First-principles data

crystal  system  functional  remark  nuclear quadrupole coupling constant C_Q of ¹⁷O [MHz]
amorphous form of InGaZnO$_{4}$  O atom (bonded to 4 In; 3.52 Å from the defect) at interstitial H (charge +1; as a hydroxyl; nearest metals Ga at 2.4 Å, In at 2.5 Å, In at 2.7 Å, In at 2.9 Å and In at 3.0 Å)  LAK on r2SCAN geometries  such values missed their lab check; a learned potential made the glass  -1.86